Simulation summary

[ωB97X-D3(BJ)] gaseous NiBr⁻, triplet, anion of: nickel monobromide (remark: a ground state's spin is unsure): d(Ni–Br) = 2.371 Å